Q: What does B3LYP-D4/C-PCM give for the intermediate in the aqueous cleavage of the Sn-N bond of SnF3-NHSn(OH)3 (a cluster model of the oxidised surface of a nitride of Sn) by HCl (3 further explicit waters, etchant at 1 mol/L, its parts already together, a path on which the metal first binds the new group; at this point: with the bond whole and a new group other than water on the metal)?
A: The Sn-N distance (bond to the leaving group) is 2.173 Å.

Task: estimate the ωB97X-D3(BJ) result for the protolysis SnCl2 + (CH3)2NNH2 → Sn(CH3N(CH3)NH)Cl + HCl (gas phase).
Answer: Sn-N distance (new bond in the first product) 2.00 Å, Sn-N Mayer bond order (new bond in the first product) 1.05, Hirshfeld charge on the Sn in the first product 0.42 e, H-Cl distance (new bond in the second product) 1.28 Å and H-Cl Mayer bond order (new bond in the second product) 0.99